CuLiSc2Se4 (#11), (1 0 1) surface plane by r²SCAN → E_surf 0.4 J/m^2
As5Fe4Te3 (#1), (0 0 1) surface plane by r²SCAN → E_surf 0.8 J/m^2
AsBiLi2S4 (#4), (1 5 0) surface plane by r²SCAN+D4 (remark: may be polar) → E_surf 0.4 J/m^2
CoGa4 (#166), (10-11) surface plane, no spin by r²SCAN → E_surf 0.6 J/m^2
ordered BeTe0.5Se0.5 (#122), (1 0 2) surface plane by r²SCAN+rVV10 → E_surf 0.6 J/m^2
CaIn2Se4 (#62), (1 0 0) surface plane by r²SCAN+rVV10 → E_surf 0.5 J/m^2
GeOsRu3Si3 (#4), (0 0 1) surface plane by r²SCAN (remark: may be polar) → E_surf 2.1 J/m^2
Ca3OSn (#194), (20-21) surface plane by r²SCAN (remark: perhaps lowered by a distortion) → E_surf 0.9 J/m^2
C8LaTa8 (#65), (0 1 0) surface plane by r²SCAN → E_surf 0.8 J/m^2
BaLaOSb (#129), (0 0 1) surface plane by r²SCAN+rVV10 → E_surf 0.6 J/m^2
(C16H17ONSe)(C16H17O2N) (#1), (1 1 0) surface plane by r²SCAN+D4 → E_surf 0.1 J/m^2
Ba3CuF48P8 (#38), (1 0 0) surface plane by r²SCAN+rVV10 → E_surf 0.2 J/m^2
hexagonal GaInO3 (#194), (10-10) surface plane by r²SCAN → E_surf 1.2 J/m^2
La2O5Re (#87), (2 3 1) surface plane by r²SCAN+rVV10 → E_surf 1.2 J/m^2
inverse spinel Fe2MgO4 (#74), (0 0 1) surface plane by r²SCAN (remark: may be polar) → E_surf 1.5 J/m^2
Cu6Dy4S9 (#164), (10-11) surface plane by r²SCAN → E_surf 0.5 J/m^2
Al5Ga2IrO12 (#2), (1 0 0) surface plane by r²SCAN → E_surf 0.8 J/m^2
Cs3F6La (#206), (3 2 1) surface plane by r²SCAN+rVV10 (remark: perhaps lowered by a distortion) → E_surf 0.3 J/m^2
MoNaO3 (#62), (1 2 0) surface plane by r²SCAN → E_surf 1.1 J/m^2
Cu4MgSc (#216), (3 1 1) surface plane by r²SCAN → E_surf 1.6 J/m^2
Au3CaCd2 (#194), (0001) surface plane by r²SCAN → E_surf 0.7 J/m^2
Au2Ca5Tl4 (#55), (1 1 1) surface plane by r²SCAN → E_surf 0.8 J/m^2
Ge7Ni22Se4 (#38), (0 0 1) surface plane by r²SCAN+rVV10 → E_surf 0.2 J/m^2
BePt (#123), (1 0 2) surface plane by r²SCAN → E_surf 1.8 J/m^2
SrCu7O12 (Im-3), (100) surface by r²SCAN → E_surf 1.1 J/m^2
Al3Fe2Ni (#47), (1 0 2) surface plane by r²SCAN → E_surf 1.9 J/m^2
As4S5 (#11), (1 1 -1) surface plane by r²SCAN+rVV10 → E_surf 0.2 J/m^2
Bi2CaO6 (#162), (0001) surface plane by r²SCAN (remark: perhaps lowered by a distortion) → E_surf 1.4 J/m^2
ordered InSb0.25As0.75 (#31), (1 2 0) surface plane by r²SCAN → E_surf 0.5 J/m^2
C14 HfAl2 (P63/mmc), (20-21) surface by GGA-PBEsol → E_surf 1.8 J/m^2
CTi3 (#164), (0001) surface plane by r²SCAN → E_surf 2.0 J/m^2
GaIr3 (#194), (21-30) surface plane by r²SCAN → E_surf 2.0 J/m^2